Simulation summary

Within rev-vdW-DF2, the elementary step AlHCl* + * → AlH* + Cl* on Ir(111) (remark: this method missed its lab check; a bond is so stretched that an adsorbate may be little more than its pieces; the barrier may be far too high, as the path may not begin at the reactant's lowest pose) is found to have a barrier height from the adsorbed reactant to the transition state of 1.38 eV.
Mo(NH2)I*-to-Mo(HI)(NH)* conversion on Mo/N-terminated beta-Mo2N(001) was studied in rev-vdW-DF2 (remark: this method missed its lab check; the program warned about an electronic state; a lower path, on which other bonds change too, may exist; the barrier may be too low, as DFT didn't follow the whole path), where its barrier height from the adsorbed reactant to the transition state equals 3.27 eV.
scission of surface-bound H2 to 2 surface-bound H atoms on the Hf/N termination of HfN(100) was studied in rev-vdW-DF2 (remark: this method missed its lab check; the program warned about an electronic state), where its barrier height from the adsorbed reactant to the transition state equals 0.58 eV and its apparent activation barrier, referenced to the gas-phase reactant equals 0.42 eV.
the reaction Sc(CH3CH(CH2)CH3)Cp2* → ScCp2* + CH3CH(CH2)CH3* on Al/Sc-terminated Al3Sc(111) was studied in RPBE//rev-vdW-DF2 (remark: a pose with a barely broken bond is lower), where its barrier height from the adsorbed reactant to the transition state equals 0.16 eV.
Within RPBE//rev-vdW-DF2, dissociation of adsorbed AlH(CH3)2 into Al(CH3)2* and H* on Al-terminated RuAl(100) is found to have a barrier height from the adsorbed reactant to the transition state of 1.00 eV and an apparent activation barrier, referenced to the gas-phase reactant of -0.28 eV.
the reaction CH3C(CH2)N* → CH3C(CH)N* + H* on Si-terminated Mo3Si(110) was studied in r2SCAN+rVV10//rev-vdW-DF2 (remark: the same calculation in rev-vdW-DF2 missed its lab check), where its barrier height from the adsorbed reactant to the transition state equals 0.94 eV.
Within rev-vdW-DF2, the formation of cyclo[CCHCHCHCH]* and H* from a chemisorbed Cp ligand on Mo(321) (remark: this method missed its lab check) is found to have a barrier height from the adsorbed reactant to the transition state of 0.66 eV.
the cyclo[CH(SiH2)CHCHCHCH](a) → Cp(a) + SiH2(a) step on a TaSi2(10-12) slab with Si termination was studied in optB88-vdW//rev-vdW-DF2 (remark: the same calculation in rev-vdW-DF2 missed its lab check), where its barrier height from the adsorbed reactant to the transition state equals 1.01 eV.